Calculated properties

r2SCAN+rVV10 gives Cl₁₂Cr₃MgRb₄ (Im3̄, cubic) a net spin moment of 0.60 μ_B/atom. r2SCAN meta-GGA predicts that CaF₂P₂Pt (P2₁/c, monoclinic) (without spin polarization) has an atomic volume of 15.4 Å^3/atom. an optimally tuned hybrid with spin-orbit coupling gives OsSbTe (P2₁/c, monoclinic) a theoretical energy gap of 1.09 eV. r2SCAN meta-GGA predicts that Al₃CuO₅ (P3̄m1, trigonal) has a net spin moment of 0.00 μ_B/atom. r2SCAN meta-GGA gives Fe2B3 (Cmcm) an atomic volume of 7.8 Å^3/atom. r2SCAN meta-GGA gives MnNNb (P4/nmm, tetragonal) a modulus of elasticity in shear of 122 GPa and an E of 304 GPa. r2SCAN meta-GGA predicts that BaCrRuH7 (P42/mmc) has an E_form of -0.19 eV per atom. PET-OMat, harmonic, on a structure that the potential relaxed and DFT didn't gives CrGaMoTe₄ (R3m, rhombohedral) a wavenumber of the lowest-lying q = 0 optical phonon computed with an ML potential (negative for an unstable mode) of -48 cm⁻¹, a highest Γ-point phonon frequency without LO-TO splitting (machine-learning potential) of 261 cm⁻¹, a MLIP-predicted frequency of the softest cell-doubling mode (negative for an unstable mode) of -49 cm⁻¹, a frequency of the most unstable phonon mode with a machine-learned interatomic potential (negative, or 0 if all modes are stable) of -49 cm⁻¹ and an upper limit of the phonon spectrum predicted by an ML potential of 262 cm⁻¹. r2SCAN+rVV10 predicts that IrSbZn₂ (Cmc2₁, orthorhombic) has an E_form of -0.26 eV per atom. r2SCAN meta-GGA predicts that MoOTa (Cmc2₁, orthorhombic) (remark: the magnetic order is undecided) has a largest atomic magnetic moment of 0.34 Bohr magnetons, a magnetisation μ_0M of 0.08 T, a Fermi-level spin polarization magnitude of 8 % and an energy advantage of parallel spin alignment over the best alternative arrangement of 1 meV per magnetic atom. r2SCAN meta-GGA predicts that Mg₅Rh₆Sb (Immm, orthorhombic) has a density ρ of 7.95 g/cm^3, a ΔE vs. competing phases of -14 meV atom⁻¹, an E_coh of 4.25 eV per atom and an electronic DOS g(E_F) of 0.30 per eV per atom. r2SCAN+rVV10 gives MoTcBr7 (C2/m) a net spin moment of 0.00 μ_B/atom. DFT (r2SCAN+U) predicts that In₂Li₂MgO₆V (C2/m, monoclinic) (start: r²SCAN+U) has a band gap of the r2SCAN+U starting point for G0W0 of 0.45 eV. r2SCAN meta-GGA gives MnN₂Sr (P2₁/c, monoclinic) a largest atomic magnetic moment of 1.90 Bohr magnetons, a magnetisation μ_0M of 0.00 T and an energy advantage of parallel spin alignment over the best alternative arrangement of -102.2 meV per magnetic atom. r2SCAN+rVV10 gives SbSe₄Y (P2₁/m, monoclinic) a theoretical minimum vertical gap between the valence and conduction bands of 1.12 eV. r2SCAN meta-GGA predicts that BaBr₄Sr (P2₁/m, monoclinic) has a bulk modulus B_0 of 26 GPa.